Computed values

crystal; space group; system; method; work function [eV]; observed
Pt2B; Pnnm; (010) surface, 13.9 Å film; r2SCAN meta-GGA; 5.1; -
Y4SnC2Bi; #187; (11-20) facet, slab thickness = 7.2 Å; r2SCAN+D3(BJ)-ATM; 2.5; -
Zr3NbBi; -; thin (001)-oriented layer, about 11 Å thick, orientation given in the ordered crystal's axes, with antimony in place of the outermost bismuth; DFT-LDA; 4.5; -
Sc3RuRh2Ga3; #189; (10-10) facet, slab thickness = 12.6 Å; GGA-PBEsol; 4.0; -
Mg4Zr5; I4/mmm; (100) surface, 18.8 Å film; r2SCAN meta-GGA; 3.3; -
hexagonal titanium diboride; -; (10-11) facet, slab thickness = 10.1 Å; HSE06 hybrid DFT; 4.6; TiB2 (P6/mmm): work function 3.95 eV (Richardson constant A = 35 A/cm2/K2, thermionic emission)
YZrGe; #139; (001) facet, slab thickness = 7.9 Å; r2SCAN meta-GGA; 2.7; -
MoReS3Se; P2/m; sheet, 4 layers; r2SCAN+D3(BJ); 4.4; -
Pt3Ni; -; thin (100)-oriented layer, thickness ~8 Å, V replacing the outermost Ni atoms; WC; 5.3; -
PdNi4; #12; (100) facet, slab thickness = 7.2 Å; GGA-PBEsol; 4.9; -
Mg2Pd2Ga3; -; thin (001)-oriented layer, about 12 Å thick, orientation given in the ordered crystal's axes, with aluminum in place of the outermost gallium; HSE06 hybrid DFT; 3.8; -
DyAl3; -; thin (111)-oriented layer, thickness ~7 Å, Li replacing the outermost Dy atoms; GGA-PBEsol; 4.0; -